Computed values

Q: What does r2SCAN+rVV10 on rescaled r2SCAN geometries give for phosphorus trapped by the aluminum vacancy in Mo3Al (Pm-3n) (remark: not checked against measurements)?
A: The log10 of the vacancies per host atom needed to trap half of the P (100 °C) is -110.4, the log10 of the vacancies per host atom needed to trap half of the P (400 °C) is -61.3 and the log10 of the vacancies per host atom needed to trap half of the P (800 °C) is -38.5.

Task: estimate the harmonic transition-state theory on rev-vdW-DF2 result for the reaction CH3CH2I* → CH3CHI* + H* on Ir(111) precovered with 3.1 acac per nm² (1.61 nm² cell, acac: acetylacetonate) (remark: this method missed its lab check on clean surfaces' barriers; the layer rearranges into a higher form than its reference, and a lower one may exist; the layer rearranges into a lower form than its reference; the layer has a lower arrangement that the search missed; the search may have missed a lower arrangement of the layer).
Answer: log10 of the backward rate constant in s⁻¹ (300 °C, per site at unit coverages) 1.8

Task: estimate the HSE06-D3(BJ)//r2SCAN+rVV10 result for the etch step (*Si)2(*SiH)SiH + Br(g) → (*Si)2(*SiH)Si• + HBr(g) (Br• taking H) on Si(100)-2×1 with the dangling bond of every dimer atom saturated by one H (1.18 nm² cell) (remark: this method missed its lab check on barriers; a barrierless path may exist; a lower path may exist; semilocal DFT tends to lower or remove radicals' barriers; the saddle may be that of another motion; without the halogen atom's spin-orbit coupling).
Answer: transition-state energy (relative to the separated reactants) -0.84 eV

Task: estimate the r2SCAN+rVV10 result for the reaction O-Zr(NEtMe)3* + OH → O-Zr(NEtMe)2(OH)* + NEtMe (ligand's substitution by a radical; following O-H* + Zr(NEtMe)4 → O-Zr(NEtMe)3* + HNEtMe; the grafted Zr is bonded to two O of the surface) on hydroxylated monoclinic ZrO2(-111), with 4.5 bridging OH per nm² (1.33 nm² cell).
Answer: length of the new Zr-O bond in the product 2.10 Å

Task: estimate the hybrid DFT (HSE06) result for a pair made of a chlorine-on-carbon substitution and a silicon-site vacancy (ClC–VSi) in 4H-carborundum (on the hexagonal site of Si and the quasi-cubic site of C, net spin 1 μB at charge +2 and 2 μB at charge +1) (remark: the spin is unsure; may be a broken-symmetry spin state).
Answer: mass-weighted displacement ΔQ between the charge states (+2/+1) 0.79 amu^½ Å and largest displacement of an atom between the charge states (+2/+1) 0.08 Å

Task: estimate the HSE06 on r2SCAN geometries result for an O atom (bonded to 2 Ga and 1 Zn; 3.76 Å from the defect) at an O vacancy (charge 0; the missing O was bonded to 3 Ga; nearest metals Ga at 1.5 Å, Ga at 1.6 Å, Ga at 2.8 Å, Ga at 3.1 Å and Ga at 3.7 Å) in a-GaZnO (Ga:Zn = 5:1) (remark: such values missed their lab check; a learned potential made the glass).
Answer: quadrupole coupling C_Q of ¹⁷O 4.88 MHz

Q: What does HSE06 on r2SCAN geometries give for an O atom (bonded to 2 Ga and 2 Zn; to 2 Ga and 1 Zn without the defect; 3.67 Å from the defect) at interstitial H (charge -1; as H on metal; nearest metals Ga at 1.7 Å, Zn at 1.7 Å, Ga at 2.6 Å, Zn at 2.9 Å and Zn at 3.3 Å) in a-GaZnO (Ga:Zn = 1:2) (remark: such values missed their lab check; a learned potential made the glass; usually not the lowest form at this charge)?
A: The quadrupole coupling C_Q of ¹⁷O is -2.80 MHz.

Q: What does hybrid DFT (HSE06) give for a copper-on-aluminum substitution (CuAl) in ordered AlSb0.125As0.875 (F-43m) (an ordered alloy, on the 16e site with 3 As + 1 Sb neighbours at a mean 2.49 Å) (remark: may be too deep; less sure for a partly filled d or f shell; this method missed its lab check)?
A: The transition level above valence band (-1/-2) is 1.26 eV and the transition level below conduction band (-1/-2) is 0.40 eV.

Q: What does r2SCAN+rVV10 give for the reaction Si-O + HCl → Si-Cl + H-O of one molecule with one Si-O bond in vitreous HfSiO4 (at one 1.65 Å bond picked as typical, with the attacked Si bonded to 4 O, and the leaving O to 1 Si and 2 Hf at angles of 125° and 137° to the bond, in the product) (remark: a learned potential made the glass; other bonds change too)?
A: The Bader charge of the attacked Si is 3.17 e, the Bader charge of the leaving O is -1.30 e, the Bader charge of the molecule's Cl is -0.74 e and the Bader charge of the transferred H is 0.65 e.

Q: What does DFT (r2SCAN) give for hydrogen trapped by the titanium vacancy in Ti3SiC2 (titanium carbosilicide) (P63/mmc) (the lowest of the inequivalent Ti sites, H next to 3 Ti, one Si atom moved from its own site to a site of Ti) (remark: not checked against measurements; the lone vacancy reconstructs, with one Si atom moved from its own site to a site of Ti)?
A: The binding energy of interstitial H to the vacancy (positive if they attract, without zero-point energy) is 1.33 eV and the binding energy of interstitial H to the vacancy (positive if they attract, with zero-point energy) is 1.25 eV.

Q: What does rev-vdW-DF2 give for the reaction Co(iPr-dad)2(g) + 2 SiH3N(CH3)2(g) → CoSi2(s) + 2 CH3NCH2(g) + 2 CH3CCH(g) + 3 C2H4(g) + 4 HCN(g) + 8 H2(g) (iPr-dad: 1,4-diisopropyl-1,4-diazabutadiene) (remark: this method missed its lab check, putting depositions too far uphill)?
A: The electronic reaction energy is 14.73 eV, the reaction free energy with each gas at 1 bar (200 °C) is 1.44 eV, the reaction free energy with each gas at 1 bar (300 °C) is -0.89 eV and the reaction free energy with each gas at 1 bar (400 °C) is -3.23 eV.

Q: What does rev-vdW-DF2 give for Re_2 adsorbed on pristine rutile TiO2(110) (lowest form found, unreacted with the surface) (remark: the same calculation in r2SCAN+rVV10 missed its lab check; rests on an intact structure that is metastable against reacting with the surface; depends on the slab's thickness)?
A: The binding energy per atom against isolated adatoms (positive if bound) is 1.35 eV and the energy to detach one atom as an isolated adatom is 2.69 eV.

Q: What does r2SCAN+rVV10 give for antipolar orthorhombic (Pbca) ZrO2 with N on 3.12% of the anion sites and H on 3.12% of the anion sites (stress-free, Zr32O60N2H2 cell) (remark: not checked against measurements)?
A: The theoretical band gap (counting any defect levels) is 3.76 eV.

Task: estimate the HSE06 ΔSCF on r2SCAN+rVV10 geometries result for an O atom (in OH; bonded to H, and to In of the surface) of the adsorbed product of the step H2O → OH* + H* (H2O dissociates at a bond to H) on pristine InP (110) facet (coverage 0.68 per nm²) (remark: not checked against measurements; the product may have lower forms).
Answer: core-level O 1s binding-energy shift (relative to O bonded to 2 H in gaseous H2O) -5.39 eV

Task: estimate the DFT (r2SCAN) result for La on Hf's site in HfZrO4 (P-1) (an ordered alloy).
Answer: displacement of the La atom from the lattice site (charge +1) 0.29 Å

Q: What does r2SCAN+rVV10 give for a single Bi adatom on one-layer MoSe2 (remark: this method missed its lab check on barriers)?
A: The hopping diffusion barrier in the easiest direction is 0.024 eV.

Task: estimate the DFT (PBEsol) result for In diffusion along the Σ3 (112)[1-10] symmetric tilt grain boundary in bcc Mo (remark: the same calculation in r2SCAN missed its lab check).
Answer: activation energy including any defect formation (along [1-10]) 3.79 eV, activation energy including any defect formation (along [11-1]) 3.53 eV, activation energy in the easiest direction minus the bulk's -0.41 eV and activation energy in the easiest direction minus the bulk's, plus the segregation energy -0.61 eV

Q: What does LAK on r2SCAN geometries give for a Ga atom (bonded to 4 O; 3.98 Å from the defect) at interstitial H (charge -1; as a hydroxyl; nearest metals Ga at 2.4 Å, Ga at 2.4 Å, Ga at 2.6 Å, Ga at 2.9 Å and Ga at 3.0 Å) in a-GaZnO (Ga:Zn = 2:1) (remark: such values missed their lab check; a learned potential made the glass; metals trap two of the electrons; includes a lasting rearrangement of the glass)?
A: The quadrupole coupling C_Q of ⁷¹Ga is -15.6 MHz.

Task: estimate the ωB97M-V/SMD//B3LYP-D4 with 12 explicit outer waters result for [Pt(C3H4N2)(OH)4(H2O)] in water (octahedral, singlet, ligand bound by 1 ring N, protonated at ring N; ligand, in any protonation state: imidazole).
Answer: total intrinsic atomic orbital charge on the outer waters -0.22 e

Q: What does DFT (r2SCAN) give for an H atom (neighbours Zn at 1.73 Å (which has 4 O), In at 1.84 Å (5 O); nearest O at 2.42 and 2.50 Å) at an O vacancy with one H 2.3 Å away (charge 0; as H on metal; the missing O was bonded to 2 In and 1 Ga; the metals nearest to the vacant site are Ga at 1.6 Å, In at 1.9 Å, In at 3.3 Å, In at 3.4 Å and Ga at 3.6 Å) in non-crystalline In–Ga–Zn oxide with [In]:[Ga]:[Zn] = 2:3:1 (remark: not checked against measurements; a learned potential made the glass; this form is never the stable one in HSE06)?
A: The isotropic ¹H hyperfine coupling is 42.7 MHz, the principal ¹H hyperfine value (smallest in size) is 39.9 MHz, the principal ¹H hyperfine value (middle in size) is 40.8 MHz and the principal ¹H hyperfine value (largest in size) is 47.5 MHz.

Task: estimate the DFT (r2SCAN) result for a chromium-on-aluminum substitution (CrAl) in ordered In0.25Al0.75As (P-43m) (an ordered alloy).
Answer: distance from the Cr atom to its nearest neighbour, As (charge -2) 2.52 Å and displacement of the Cr atom from the lattice site (charge -2) 0.01 Å

Q: What does PBEsol on HSE06 geometries give for a pair made of an indium-on-hafnium substitution and a lithium interstitial defect (In_{Hf}–Li_{i}) in monoclinic hafnium(IV) oxide (P21/c) (charge +1, spin 1/2, about C1 symmetry, nucleus: O with 2 Hf at 2.06 to 2.13 Å, 1 Li at 2.13 Å and 1 In at 2.15 Å, 4.95 Å from the atom with the most spin) (remark: the sign means little, as η is near 1)?
A: The quadrupole coupling eQVzz/h of ¹⁷O is -2.16 MHz.

Task: estimate the DD-PBE0 on HSE06 geometries result for Zr on Al's site next to a vacancy of N in wurtzite AlN (P63mc) (charge +1, spin 1/2, about Cs symmetry, nucleus: Zr with 4 N at 2.04 to 2.79 Å, part of the defect and with the most spin) (remark: not checked against measurements).
Answer: quadrupole coupling eQVzz/h of ⁹¹Zr -28.4 MHz

Q: What does r2SCAN+rVV10 give for an adsorbed Ru monomer at a type-B step (triangular microfacet) on Ag(111) (remark: this method missed its lab check on barriers; the adatom is metastable, as it's lower once it enters or rearranges the surface)?
A: The hopping barrier on the upper terrace is 0.022 eV, the hopping barrier along the step's foot is 0.466 eV, the barrier for descending the step by a hop, from its upper edge is 0.609 eV, the Ehrlich-Schwoebel barrier by a hop (descent saddle less terrace saddle) is 0.591 eV, the barrier for descending the step by exchange, from its upper edge is 0.027 eV and the Ehrlich-Schwoebel barrier by exchange (descent saddle less terrace saddle) is 0.009 eV.